We ran PBEsol on a (1 0 0) slab of Sc3RuC4 (Immm) (6.6 Å thick film) and found that its work function is 3.50 eV.

When a (11-20) slab of Pb3C2Ge (P3m1) (8.0 Å thick film) is calculated with PBE, the ionization potential is 4.21 eV.

When a (010) film of CsRbAu2Se2 (about 11 Å thick (on the ordered crystal's own axes), with K for the outermost Rb) is calculated with HSE06@PBE, the calculated smallest direct gap is 2.392 eV.

We ran r2SCAN on a (0 0 1) slab of Hf2Ag (I4/mmm) (17.7 Å thick film) and found that its work function is 3.89 eV.

We ran PBEsol on neutral antisite Ge on the Si sublattice (next to 4 Ge) in Ge5Si2 (P-1) (28-atom simulation cell) and found that its mean outward shift of the defect site's first shell of neighbours is 0.039 Å and its largest shift of a host atom is 0.043 Å.

We ran MACE-MPA-0 (machine-learned potential) on a P-on-S substitution (site 1 of 4) in Mo3S4SeTe (Cm) (on 1 of 20 sublattice sites) (remark: doubtful: it includes the strain energy of another functional's geometry) and found that its substitution energy is 1.46 eV.

We ran SevenNet-0+D3(BJ) (machine-learned potential) on a neutral O vacancy (next to 1 Ga and 3 In) in InGaZnO4 (R3m) (28-atom simulation cell, with respect to the elemental phases) and found that its formation energy is 4.84 eV.

We ran PBEsol on neutral antisite Ni on the Se sublattice in NiSbSe (P2_13) (24-atom simulation cell) and found that its density of states within about 0.4 eV of the Fermi level is 0.534 states/eV per atom.

We ran PBEsol on a P-on-Ge substitution (site 1 of 7) in PbGe7 (P3m1) (on 1 of 28 sublattice sites) and found that its density of states within about 0.4 eV of the Fermi level is 0.206 states/eV per atom.

We ran r2SCAN on Cd substituting for Au in RbAu (Pm-3m) (1 in 16) (remark: doubtful) and found that its substitution energy is 0.61 eV.

When ordered Hf0.75Ti0.25N (P-1) (biaxially strained by +1.5% in the (010) plane ({110} in cubic notation)) is calculated with revPBE, the density of states within about 0.4 eV of the Fermi level is 0.379 states/eV per atom.

When Y2In2Al3GaO12 (R3) is calculated with SevenNet-l3i5+D3(BJ) (machine-learned potential), the elastic Debye temperature is 545.9 K.

We ran r²SCAN+SOC on neutral antisite Zr on the Sn sublattice in Zr3Sn (Fm-3m) (32-atom simulation cell) and found that its density of states within about 0.4 eV of the Fermi level is 1.186 states/eV per atom.

When a P-on-Se substitution in HfSn2S5Se (P3m1) (on 1 of 4 sublattice sites) is calculated with PBE+D3(BJ), the substitution energy is 1.72 eV.

We ran PBE+D3(BJ) on a two-dimensional (2D) nanosheet of HfZrSe2Te2 (Pm) (1-layer slab) and found that its mean distance to the nearest neighbour is 2.738 Å, its height between the outermost atoms is 3.393 Å, its lattice constant a is 3.824 Å and its lattice constant b is 6.618 Å.

When the (010) surface of ScNbGa2Sb2 (Amm2) (3.9 Å film) is calculated with PBE, the work function is 4.34 eV.

When a (1 0 0) slab of Ta2WMo2 (C2/m) (13.0 Å thick film) is calculated with EAM (force field), the surface energy is 2.38 J/m2.

We ran r2SCAN on a sheet of Sn3GeS4Se4 (remark: doubtful: it includes the strain energy of another functional's geometry) and found that its formation energy is -0.36 eV/atom.

When a (111)-oriented slab of Ti (~14 Å thick) is calculated with PBE, the density of states within about 0.2 eV of the Fermi level is 1.893 states/eV per atom.

When the (110) surface of ZnTe (F-43m) (8.7 Å film) is calculated with bond-order (force field), the surface energy is 0.74 J/m2. In experiments on it, the surface energy is 0.56 J/m² ((110) face, fracture energy, fracture experiments).

When a neutral Ge vacancy (site 2 of 6) in ordered Sn0.125Ge0.75Si0.125 (P3m1) (32-atom simulation cell, with respect to the elemental phases) is calculated with PET-MAD-S 1.6 (machine-learned potential), the formation energy is 2.66 eV.

When ordered CdSe0.25S0.75 (P-43m) is calculated with AM05 (remark: doubtful: it includes the strain energy of another functional's geometry), the energy of mixing from CdS and CdSe in the F-43m structure is 4.727 meV/atom.

When ScAlN2 (Cm) is calculated with HSE06, the calculated widest gap near the Fermi level is 4.556 eV and the calculated gap between filled and empty levels is 4.556 eV.

We ran r2SCAN on a (10-11)-oriented slab of Ti2O (~11 Å thick) and found that its density of states within about 0.2 eV of the Fermi level is 0.534 states/eV per atom.

We ran r2SCAN on a two-dimensional (2D) nanosheet of 1T-PtSe2 (P-3m1) (5-layer) (remark: doubtful) and found that its work function is 4.84 eV.

We ran r2SCAN on In2Al2AsPSb2 (Pm) and found that its calculated band gap is 0.40 eV.

When Zn2HfO4 (I41/amd) is calculated with PW91, the calculated widest gap near the Fermi level is 2.735 eV and the calculated gap between filled and empty levels is 2.735 eV.

When a (1 1 1) slab of alpha-Li2O (16.0 Å thick film) is calculated with r2SCAN, the electron affinity is 0.71 eV.

When Y2ScGaN4 (C2/m) is calculated with r2SCAN, the electron effective mass is 0.32 m_e.

When CdPb3Se4 (Pm-3m) is calculated with optB88-vdW, the volume is 29.4 Å³/atom.

When a (1 0 0) slab of NbMo2 (Fmmm) (7.9 Å thick film) is calculated with RPBE (remark: doubtful: it includes the strain energy of another functional's geometry), the surface energy is 3.04 J/m2.

We ran PBEsol on GaTi (R-3m) and found that its volume is 15.4 Å³/atom.